First-principles data

With r2SCAN+rVV10, we obtain for the Co_6 cluster on a 1T-HfS2 monolayer (unreacted adsorbed state) (remark: this method missed its lab check; a larger cell may hold a lower, longer shape; rests on an intact structure that is metastable against reacting with the surface; the flat form isn't level) an energy of the heaped or upright form less the flat-lying form of -0.18 eV. Calculations on indium cluster (n = 5) on a bare alpha-phase Al2O3(0001) substrate (unreacted adsorbed state) with rev-vdW-DF2 (remark: the same calculation in r2SCAN+rVV10 missed its lab check; the flat form isn't level) yield an energy of the heaped or upright form less the flat-lying form of 0.61 eV. With PBEsol, we obtain for a 5-atom Cu cluster on Si(100)-(2×1), with one Cl on each dimer atom (unreacted with the surface) (remark: the same calculation in r2SCAN+rVV10 missed its lab check; an atom lies within the surface; rests on an intact structure that is metastable against reacting with the surface) an energy of the heaped or upright form less the flat-lying form of -0.02 eV. Calculations on Cu_4 on α-cristobalite SiO2(101) with 4.9 Cl/nm² (unreacted adsorbed state) with PBEsol (remark: the same calculation in r2SCAN+rVV10 missed its lab check; rests on an intact structure that is metastable against reacting with the surface; the flat form isn't level) yield an energy of the heaped or upright form less the flat-lying form of 0.23 eV. Calculations on a 6-atom Rh cluster on TiN(111), with a full layer of NH in the places of the next N (unreacted with the surface) with PBEsol (remark: the same calculation in r2SCAN+rVV10 missed its lab check; a lower flat form between the capping groups may have been missed; rests on an intact structure that is metastable against reacting with the surface; an idealized termination) yield an energy of the heaped or upright form less the flat-lying form of -3.09 eV. Calculations on a 3-atom Ir cluster on bare AlN(10-10) (unreacted with the surface) with r2SCAN+rVV10 (remark: this method missed its lab check) yield an energy of the heaped or upright form less the flat-lying form of 1.13 eV. Calculations on Au3 cluster on Co(0001) (unreacted adsorbed state) with r2SCAN+rVV10 (remark: this method missed its lab check) yield an energy of the heaped or upright form less the flat-lying form of 1.17 eV. Calculations on Ru_4 on clean RuO2(110) (unreacted adsorbed state) with r2SCAN+rVV10 (remark: this method missed its lab check; the slab's magnetism may be an artefact) yield an energy of the heaped or upright form less the flat-lying form of 1.24 eV. Calculations on Co4 cluster on Cu(100) (unreacted adsorbed state) with r2SCAN+rVV10 (remark: this method missed its lab check) yield an energy of the heaped or upright form less the flat-lying form of 0.99 eV. With r2SCAN+rVV10, we obtain for monolayer MoS2 with an adsorbed Mo_4 cluster (unreacted adsorbed state) (remark: this method missed its lab check; rests on an intact structure that is metastable against reacting with the surface; the flat form isn't level) an energy of the heaped or upright form less the flat-lying form of -0.64 eV. Calculations on Sn_5 on clean MgO(100) (unreacted adsorbed state) with rev-vdW-DF2 (remark: the same calculation in r2SCAN+rVV10 missed its lab check; the flat form isn't level) yield an energy of the heaped or upright form less the flat-lying form of -0.24 eV. With r2SCAN+rVV10, we obtain for Mn_5 cluster on the clean distorted cubic TaN(100) surface (unreacted adsorbed state) (remark: this method missed its lab check; the slab's magnetism may be an artefact; a soft, vacancy-free slab, unlike the real crystal) an energy of the heaped or upright form less the flat-lying form of -0.22 eV.